| Crystal | Case | Method | Remark | a (constrained to the monolayer lattice constant a_ML) [Å] |
|---|---|---|---|---|
| a parallel bilayer of CdI2 sliding from AbC AbC to AbC BcA stacking | sites lettered from the bottom, anions in capitals | rev-vdW-DF2 | not checked against measurements | 4.244 |